Calculated properties

- aluminium antimonide (AlSb) (F-43m), recoil event initiated on the aluminum sublattice, [0.27 -0.77 1] knock-on in a 144-atom cell at 0 K, 4-fold coordinated by Sb, launched 48° from the vector to a bonded neighbour, initial line of flight passing 1.1 Å from the Al atom 4.2 Å ahead: r2SCAN molecular dynamics greatest distance of the primary recoil atom from its original site for an initial kinetic energy of 6.91 eV 3.62 Å, greatest distance of the primary recoil atom from its original site for an initial kinetic energy of 8.29 eV 5.63 Å, greatest distance of the primary recoil atom from its original site for an initial kinetic energy of 9.09 eV 5.77 Å, greatest distance of the primary recoil atom from its original site for an initial kinetic energy of 9.95 eV 5.87 Å